DFT results

Calculations on CF adsorbed on the clean Si-Co-Si-terminated CoSi2(111) surface (adsorbed as the whole molecule, 0.91 per square nanometre) with r²SCAN+rVV10 (remark: at best metastable, as a reacted form is lower in r2SCAN+rVV10; a bond of the surface opens) yield an energy cost of deforming the surface to its adsorbed geometry of 0.87 eV, a ΔE_def of the adsorbate of 0.24 eV, an interaction energy between the deformed adsorbate and the deformed surface of -5.47 eV, a nonlocal correlation contribution to the adsorption energy (dispersion) of -0.19 eV, a ΔZPE_ads of 0.09 eV and a highest harmonic ν̃ of the adsorbate of 938 cm-1.
Calculations on CH2/(2×2)-O/Ir(111) with a quarter monolayer of fcc-site O (adsorbed as the whole molecule, 0.98 per square nanometre) with r²SCAN+rVV10 (remark: partly dissociated, with a bond stretched by over 18%; at best metastable, as a reacted form is lower in r2SCAN+rVV10) yield an energy cost of deforming the surface to its adsorbed geometry of 0.23 eV, a ΔE_def of the adsorbate of 0.94 eV, an interaction energy between the deformed adsorbate and the deformed surface of -5.29 eV, a nonlocal correlation contribution to the adsorption energy (dispersion) of -0.21 eV, a ΔZPE_ads of 0.13 eV and a highest harmonic ν̃ of the adsorbate of 3082 cm-1.
With r²SCAN+rVV10, we obtain for HfCl4 on the bare Ge(111) (2×2) adatom–rest-atom surface (adsorbed as the whole molecule, 0.60 per square nanometre) an energy cost of deforming the surface to its adsorbed geometry of 0.09 eV, a ΔE_def of the adsorbate of 0.40 eV, an interaction energy between the deformed adsorbate and the deformed surface of -1.49 eV, a nonlocal correlation contribution to the adsorption energy (dispersion) of -0.39 eV, a ΔZPE_ads of 0.01 eV and a highest harmonic ν̃ of the adsorbate of 361 cm-1.
With r²SCAN+rVV10, we obtain for benzaldehyde adsorbed on dried amorphous SiO2, with strained, exposed Si and 1.4 free OH per nm² (coverage 0.69 per nm², intact) (remark: one small patch, and a learned potential made the glass; the surface is metastable, as it has a lower form; at best metastable, as a reacted form is lower in r2SCAN+rVV10) an energy cost of deforming the surface to its adsorbed geometry of 1.06 eV, a ΔE_def of the adsorbate of 0.16 eV, an interaction energy between the deformed adsorbate and the deformed surface of -2.70 eV and a nonlocal correlation contribution to the adsorption energy (dispersion) of -0.40 eV.
With r²SCAN+rVV10, we obtain for acetone adsorbed on bare θ-TaN(0001), ending in Ta (adsorbed as the whole molecule, 1.12 per square nanometre) (remark: the surface is metastable, as it has a lower form) an energy cost of deforming the surface to its adsorbed geometry of 0.10 eV, a ΔE_def of the adsorbate of 3.53 eV, an interaction energy between the deformed adsorbate and the deformed surface of -6.73 eV and a nonlocal correlation contribution to the adsorption energy (dispersion) of -0.44 eV.
Calculations on HF/Si(100)-(2×1)-H (one H bonded to each dimer atom) (adsorbed as the whole molecule, 0.85 per square nanometre) with r²SCAN+rVV10 yield an energy cost of deforming the surface to its adsorbed geometry of 0.01 eV, a ΔE_def of the adsorbate of 0.00 eV, an interaction energy between the deformed adsorbate and the deformed surface of -0.24 eV, a nonlocal correlation contribution to the adsorption energy (dispersion) of -0.08 eV, a ΔZPE_ads of 0.04 eV and a highest harmonic ν̃ of the adsorbate of 3825 cm-1.
With r²SCAN+rVV10, we obtain for hexafluorobutadiene adsorbed on Mo(110), with half a layer of O in threefold hollows (2×1) (coverage 0.89 per nm², intact) (remark: a bond of the surface opens) an energy cost of deforming the surface to its adsorbed geometry of 0.64 eV, a ΔE_def of the adsorbate of 4.14 eV, an interaction energy between the deformed adsorbate and the deformed surface of -6.04 eV and a nonlocal correlation contribution to the adsorption energy (dispersion) of -0.69 eV.
Calculations on H2O on a free-standing MoS2 monolayer (adsorbed as the whole molecule, 0.72 per square nanometre) with r²SCAN+rVV10 yield an energy cost of deforming the surface to its adsorbed geometry of 0.00 eV, a ΔE_def of the adsorbate of 0.00 eV, an interaction energy between the deformed adsorbate and the deformed surface of -0.14 eV, a nonlocal correlation contribution to the adsorption energy (dispersion) of -0.08 eV, a ΔZPE_ads of 0.02 eV and a highest harmonic ν̃ of the adsorbate of 3877 cm-1.